DFT results

compound & system & functional & remark & standard Gibbs energy change (ΔG°, 25 °C) [kJ mol⁻¹] \\
\hline
aqueous conversion of [Co(C2H2O2S)(H2O)4] (octahedral, quartet, ligand bound by 1 carboxyl O and 1 thiol S) to [Co(C2H2O2S)(H2O)2] (tetrahedral, quartet, ligand bound by 1 carboxyl O and 1 thiol S) & balanced by liquid water; ligand, in any protonation state: thioglycolate & PBE0-D3(BJ)/SMD//B3LYP-D4 with no outer waters & not checked against measurements & -6.7 \\
aqueous conversion of [Hf(H3SiO4)2(OH)2(H2O)2] (octahedral, singlet, ligand bound by 2 O, protonated at O ×6) to [Hf(H3SiO4)2(OH)2(H2O)] (trigonal bipyramidal, singlet, ligand bound by 2 O, protonated at O ×6) & balanced by liquid water; ligand, in any protonation state: silicate & LC-ωPBE-D3(BJ)/SMD//B3LYP-D4 with no outer waters & not checked against measurements & 20.5 \\
aqueous conversion of [Hf(NO2)(OH)3(H2O)2] (distorted octahedral, singlet, ligand bound by 1 O) to [Hf(NO2)(OH)3(H2O)] (octahedral, singlet, ligand bound by 2 O) & balanced by liquid water; ligand, in any protonation state: nitrite & ωB97M-V/SMD//B3LYP-D4 with no outer waters & not checked against measurements & 4.3 \\
the aqueous conversion of [In(C3H11N2)(OH)(H2O)4]³⁺ (octahedral, singlet, ligand bound by 1 amine N, protonated at amine N) to [In(C3H10N2)(H2O)4]³⁺ (octahedral, singlet, ligand bound by 2 amine N) & balanced by liquid water; ligand, in any protonation state: 1,3-diaminopropane & ωB97M-V/SMD//B3LYP-D4 with no outer waters & not checked against measurements & -14.2 \\
aqueous conversion of [Co(C3H6NO2)(H2O)4]⁺ (octahedral, quartet, ligand bound by 1 amine N and 1 carboxyl O) to [Co(C3H6NO2)(H2O)3]⁺ (trigonal bipyramidal, quartet, ligand bound by 1 amine N and 1 carboxyl O) & balanced by liquid water; ligand, in any protonation state: L-alaninate & LC-ωPBE-D3(BJ)/SMD//B3LYP-D4 with no outer waters & not checked against measurements & 12.0 \\
aqueous conversion of [In(NH3)3(H2O)3]³⁺ (octahedral, singlet) to [In(NH3)3(H2O)2]³⁺ (trigonal bipyramidal, singlet) & balanced by liquid water & PBE0-D3(BJ)/SMD//B3LYP-D4 with no outer waters & not checked against measurements & 16.6 \\
aqueous conversion of [Ag(C2H4NO2)(H2O)3] (distorted seesaw, singlet, ligand bound by 1 amine N) to [Ag(C2H4NO2)(H2O)2] (T-shaped, singlet, ligand bound by 1 amine N) & balanced by liquid water; ligand, in any protonation state: glycinate & r2SCAN-D4/SMD//B3LYP-D4 with no outer waters & not checked against measurements & 2.3 \\
aqueous conversion of [Pb(C3H2O4)(H2O)3] (distorted seesaw, singlet, ligand bound by 1 carboxyl O) to [Pb(C3H2O4)(H2O)2] (seesaw, singlet, ligand bound by 2 carboxyl O) & balanced by liquid water; ligand, in any protonation state: malonate & r2SCAN-D4/SMD//B3LYP-D4 with no outer waters & not checked against measurements & -4.5 \\
aqueous conversion of C5H9NO4 (singlet, protonated at amine N and carboxyl O) to C5H9NO4 (singlet, closed by a hydrogen bond from an acidic OH to another of its oxygens, protonated at amine N and carboxyl O) & ligand, in any protonation state: L-glutamate & r2SCAN-D4/SMD//B3LYP-D4 with no outer waters & not checked against measurements & -10.0 \\
aqueous conversion of [HfF3(OH)(H2O)2] (octahedral, singlet) to [HfF3(OH)(H2O)3] (capped octahedral, singlet) & balanced by liquid water & LC-ωPBE-D3(BJ)/SMD//B3LYP-D4 with no outer waters & not checked against measurements & 36.0 \\
aqueous conversion of [AsO2(HO2)(OH)]⁻ (tetrahedral, singlet, ligand bound by 1 O, protonated at O) to [AsO(HO2)(OH)3]⁻ (trigonal bipyramidal, singlet, ligand bound by 1 O, protonated at O) & balanced by liquid water; ligand, in any protonation state: peroxide & PBE0-D3(BJ)/SMD//B3LYP-D4 with no outer waters & not checked against measurements & 28.6 \\
transformation of the singlet [HfF$_{2}$(OH)$_{3}$(H$_{2}$O)]⁻ octahedron into the singlet [HfF$_{2}$(OH)$_{3}$]⁻ trigonal bipyramid with water as solvent & balanced by liquid water & ωB97M-V/SMD//B3LYP-D4 with no outer waters & not checked against measurements & 10.2 \\
aqueous conversion of [Fe(CN)2(H2O)4]⁺ (octahedral, sextet, ligand bound by 2 C) to [Fe(CN)(HCN)(OH)(H2O)3]⁺ (octahedral, sextet, ligand bound by 1 C and 1 N, protonated at C) & balanced by liquid water; ligand, in any protonation state: cyanide & LC-ωPBE-D3(BJ)/SMD//B3LYP-D4 with no outer waters & not checked against measurements & -10.7 \\
aqueous conversion of [In(C2H7O7P2)(H2O)4]²⁺ (octahedral, singlet, ligand bound by 2 phosphoryl O, protonated at alcohol O and phosphoryl O ×3) to [In(C2H7O7P2)(H2O)6]²⁺ (pentagonal bipyramidal, singlet, ligand bound by 1 phosphoryl O, protonated at alcohol O and phosphoryl O ×3) & balanced by liquid water; ligand, in any protonation state: 1-hydroxyethane-1,1-diphosphonate & r2SCAN-D4/SMD//B3LYP-D4 with no outer waters & not checked against measurements & 25.3 \\
aqueous conversion of [V(OH)2(H2O)4]⁺ (octahedral, triplet) to [V(OH)2(H2O)3]⁺ (trigonal bipyramidal, triplet) & balanced by liquid water & PBE0-D3(BJ)/SMD//B3LYP-D4 with no outer waters & not checked against measurements & -0.3 \\
the aqueous conversion of [Ta(HCO3)(OH)4(H2O)] (distorted octahedral, singlet, ligand bound by 1 O, protonated at O) to [Ta(CO3)(OH)3(H2O)2] (pentagonal bipyramidal, singlet, ligand bound by 2 O) & balanced by liquid water; ligand, in any protonation state: carbonate & PBE0-D3(BJ)/SMD//B3LYP-D4 with no outer waters & not checked against measurements & 9.0 \\
aqueous conversion of [Hf(SO4)2(H2O)4] (dodecahedral, singlet, ligand bound by 4 sulfuryl O) to [Hf(SO4)2(H2O)6] (square antiprismatic, singlet, ligand bound by 2 sulfuryl O) & balanced by liquid water; ligand, in any protonation state: sulfate & ωB97M-V/SMD//B3LYP-D4 with no outer waters & not checked against measurements & 24.3 \\
[AlF(OH)(H$_{2}$O)$_{4}$]⁺(aq) → [AlF(OH)(H$_{2}$O)$_{3}$]⁺(aq) step (octahedral → TBP, both in the singlet state) & balanced by liquid water & r2SCAN-D4/SMD//B3LYP-D4 with no outer waters & not checked against measurements & 13.1 \\
aqueous conversion of [Ni(C2H6O2)(H2O)4]²⁺ (octahedral, triplet, ligand bound by 2 alcohol OH, protonated at coordinated alcohol O ×2) to [Ni(C2H6O2)(H2O)5]²⁺ (octahedral, triplet, ligand bound by 1 alcohol OH, protonated at alcohol O and coordinated alcohol O) & balanced by liquid water; ligand, in any protonation state: ethylene glycol & ωB97M-V/SMD//B3LYP-D4 with no outer waters & not checked against measurements & 10.3 \\
aqueous conversion of [In(SO4)2(H2O)4]⁻ (octahedral, singlet, ligand bound by 2 sulfuryl O) to [In(SO4)2(H2O)5]⁻ (pentagonal bipyramidal, singlet, ligand bound by 2 sulfuryl O) & balanced by liquid water; ligand, in any protonation state: sulfate & ωB97M-V/SMD//B3LYP-D4 with 12 explicit outer waters and a learned potential's vibrations & not checked against measurements; unsure by about 10 kJ/mol & 21.0 \\
aqueous conversion of [Cu(C2H8N2)(H2O)]⁺ (distorted trigonal planar, singlet, ligand bound by 2 amine N) to [Cu(C2H8N2)(H2O)2]⁺ (tetrahedral, singlet, ligand bound by 2 amine N) & balanced by liquid water; ligand, in any protonation state: ethylenediamine & r2SCAN-D4/SMD//B3LYP-D4 with no outer waters & not checked against measurements & 7.3 \\
aqueous conversion of [Cu(C7H5O2)(H2O)5]⁺ (octahedral, doublet, ligand bound by 1 carboxyl O) to [Cu(C7H5O2)(H2O)4]⁺ (square pyramidal, doublet, ligand bound by 1 carboxyl O) & balanced by liquid water; ligand, in any protonation state: benzoate & LC-ωPBE-D3(BJ)/SMD//B3LYP-D4 with no outer waters & not checked against measurements & -3.9 \\
aqueous conversion of [Mn(OH)2(H2O)3] (distorted trigonal bipyramidal, sextet) to [Mn(OH)2(H2O)2] (tetrahedral, sextet) & balanced by liquid water & ωB97M-V/SMD//B3LYP-D4 with no outer waters & not checked against measurements & 4.4 \\
aqueous conversion of [Ce(C2HO4)(H2O)7]²⁺ (capped square antiprismatic, doublet, ligand bound by 2 carboxyl O, protonated at carboxyl O) to [Ce(C2HO4)(H2O)6]²⁺ (dodecahedral, doublet, ligand bound by 2 carboxyl O, protonated at carboxyl O) & balanced by liquid water; ligand, in any protonation state: oxalate & PBE0-D3(BJ)/SMD//B3LYP-D4 with no outer waters & not checked against measurements & -10.5 \\